First-principles data

Calculations on a (100)-oriented surface of TlPb2Cl7 (C2/m, monoclinic) with r²SCAN+rVV10 yield an ionization potential of 7.95 eV. Calculations on CaSbAsO6 (P312, trigonal) with DFT-r2SCAN yield a density of 4.94 g/cm³, an energy above competing phases of 18 meV/atom and a cohesive energy of 4.71 eV/atom. With DFT-PBE, we obtain for BaPdSi3 (I4mm, tetragonal) a net moment of 0.00 μB per atom. With DFT-PBE, we obtain for ThNi2Si2 (I4/mmm, tetragonal) a density of 8.43 g/cm³, an energy above competing phases of 12 meV/atom, a cohesive energy of 5.84 eV/atom and a states at Fermi level of 0.55 per eV per atom. In experiments on ThNi2Si2 (I4/mmm), the density is 8.49 g/cm³ (ThCr2Si2 type, X-ray density, X-ray diffraction). With r²SCAN+rVV10, we obtain for ThAl2 (P6/mmm, hexagonal) a net moment of 0.00 μB per atom. Calculations on Ba2MgH6 (P-3m1, trigonal) with DFT-HSE06 yield a theoretical least direct gap of 3.97 eV. With r²SCAN+rVV10, we obtain for Cs2SnO2 (P-1) an energy above competing phases of 9 meV/atom. Calculations on NbMoO5Cl (Pm, monoclinic) with r²SCAN+D4 yield a density of 3.97 g/cm³ and an energy above competing phases of 44 meV/atom. Calculations on Se in Al44Ga4N48 with HSE (32% exact exchange) with Kumagai-Oba charge correction yield a (+/−) depth of 0.441 eV and an optical ionisation energy of 1.52 eV. Calculations on Gd2SnI2 (P-3m1, trigonal) with r²SCAN+rVV10 yield a theoretical excess of a free layer's least direct gap over its band gap of 0.38 eV, a depth of a free layer's highest filled level below the vacuum's of 4.37 eV, a step in the vacuum level across a free layer of 0.00 eV, a theoretical excess of a free layer's band gap over the crystal's of 0.10 eV and a net moment of a free layer of 0 μB per nm². Calculations on Ho2ScNi2 (P4/mbm, tetragonal) with DFT-r2SCAN yield an energy of formation of -0.33 eV per atom. With r²SCAN, against HSE06's band edges, we obtain for interstitial hydrogen in AcCuSe2 (P21/c, monoclinic) a defect's donor level, below the conduction-band bottom of 1.03 eV, an interstitial hydrogen's acceptor level above the valence-band top of 0.82 eV and a defect's deepest level, from the nearer band edge of 0.82 eV.